First-principles data

Experiment gives CrP (Pnma) a formation enthalpy of -106.7 kJ/mol (298 K, relative to red phosphorus). PBE predicts that MnP-type CrP [Pnma] (remark: doubtful: it includes the strain energy of another functional's geometry) has a formation energy of -0.53 eV per atom.